Computed values

Compound & Space group & Case & Method & Remark & Result \\
\hline
orthorhombic Ag5CuSn2 & Pmm2 & [100] axis strained uniaxially by -0.75% & MACE-MPA-0 (machine-learned potential) & - & strain energy 0.170 meV per atom; uniaxial stress (+ tensile, − compressive) -0.398 GPa \\
orthorhombic HfZrTiN3 & Imm2 & biaxially strained by +1.5% in the (001) plane & PET-MAD-S 1.6 (machine-learned potential) & - & strain energy 6.711 meV per atom; mean in-plane stress σ∥ (positive = tensile) 6.309 GPa \\
orthorhombic silver aluminate & Pna2_1 & biaxially strained by -1.2% in the (010) plane & PBEsol & doubtful & εs 9.5 \\
monoclinic Al7Ga2P3As6 & Cm & [100] axis strained uniaxially by -3% & GLLB-SC & - & average electron effective mass 0.35 m_0 \\